Calculated properties

defect chalcopyrite cadmium gallium telluride
functional: PET-OMAD-S (machine-learned potential)
formation energy: -0.3 eV/atom